First-principles data

r²SCAN run on Fe₃PtNi₂ in P3m1, no. 156 finished: total magnetic moment per atom = 1.74 μB per atom
r²SCAN run on MnFeCo₃Ni₃ in Cccm, no. 66, +1% equibiaxial strain in (001) finished: total magnetic moment per atom = 1.74 μB per atom
PBEsol run on AmOCl in P4/nmm, +2.25% uniaxial strain along [110] finished: total magnetic moment per atom = 2.00 μB per atom
r²SCAN run on CoNi4Ag3 in Cmmm finished: total magnetic moment per atom = 0.54 μB per atom